First-principles data

hafnium disilicide (space group Cmcm), Si-rich by 0.2 at.% by PBEsol + dilute-defect thermodynamics (remark: the same calculation in r2SCAN missed its lab check on diffusion in compounds; a lower path may exist) -> Ea,eff for V_Hf-mediated diffusion along [001] at 300 °C (formation + migration) 5.46 eV, effective activation energy for diffusion along c via the Si antisite-vacancy pair at 300 °C (formation + migration) 4.19 eV, effective Ea of diffusion by the divacancy mechanism at 300 °C, c direction, sum of formation and migration energies 3.67 eV, apparent activation energy for diffusion parallel to c by the Hf interstitial mechanism at 300 °C, formation and migration energies combined 8.14 eV